Calculated properties

Ag2CuIn in P4/mmm | GGA-PBEsol | bulk modulus: 112 GPa
Al5P4Sb in I-4m2 | GFN1-xTB (tight binding) | volume: 22.0 Å³ per atom
KNaAg₂C₄N₄ in P2/m, at 6 GPa | GGA-PBEsol | computed smallest direct gap: 2.118 eV
RbK₃Zn₂Se₄ in Cm | MACE-MPA-0+D3(BJ) (machine-learned potential) | energy of formation: -1.07 eV per atom
WReSSe3 in Pmn21 | HISS | computed band gap: 0.00 eV
SnPbZn2SeTe3 in Pm | LDA | energy of formation: -0.31 eV per atom
Cs2NaAlBr6 in Fm-3m | PET-OMat-S (machine-learned potential) (remark: without LO-TO splitting) | top optical phonon: 266 cm⁻¹
Zn₂Hg₂SeTe₃ in P3m1 | Stillinger-Weber (force field) | volume: 29.6 Å³ per atom
Zr₂NbC₂N in I4/mmm | HISS | density of states within about 0.2 eV of the Fermi level: 0.222 states/eV per atom
Hf₂SiN₄ in P-3m1 | HSE | computed band gap: 0.31 eV
Sn3Pb3S2Se4 in C2, -0.5% biaxial strain in the (010) plane | GGA-PBEsol (remark: without LO-TO splitting) | top optical phonon: 205 cm⁻¹
B₂NP in P-4m2 | GGA-PBEsol | elastic constant C13: 126.2 GPa | elastic constant C33: 477.7 GPa | elastic constant C44: 238.9 GPa | Poisson's ratio (Hill average): 0.156 | Vickers hardness (empirical estimate): 31.96 GPa | longitudinal speed of sound in a polycrystal: 12.66 km/s
Mn₂PtGe in P4/mmm, -2.4% uniaxial strain along [100] | GGA-PBEsol | lowest optical phonon at the zone centre (negative if imaginary): 131.2 cm⁻¹
potassium indium double tungstate (KInW₂O₈) in P-3m1 | HSE | computed smallest direct gap: 6.339 eV
Mg₄NiTl in I422 | PET-OMat-S (machine-learned potential) | volume: 20.5 Å³ per atom
RbNaH₂I₄ in I222 | HSE | transverse speed of sound in a polycrystal: 0.896 km/s | elastic Debye temperature: 89.24 K